ReMnGe3 in P-4c2 by r2SCAN => V/N 15 A^3/atom
RbBaGdH6 in Pmn2_1, orthorhombic by r2SCAN => formation energy -0.5 eV/atom
Ca2NCl in R-3m by G0W0 from r²SCAN => offset of the lowest direct bandgap above the fundamental bandgap in one-shot GW before excitonic corrections 0.00 eV
Ta6GaSn in Pm-3, cubic by PBE => bulk modulus K 179 GPa
rubidium hexafluorobismuthate (RbBiF6) in Fm-3m, cubic by PBE0 => net magnetization 0.0 Bohr magnetons per atom
lithium hexafluoroferrate (Li3FeF6) in C2, monoclinic by r²SCAN+U => computed E_g (direct) 4.00 eV
LuFeCo in P4122 by r2SCAN => V/N 15 A^3/atom
Li3CrH2O2 in I4/mmm, tetragonal, transition: Néel by PBE+U linear response, Monte Carlo => Néel point calculated by the linear-response method 207 K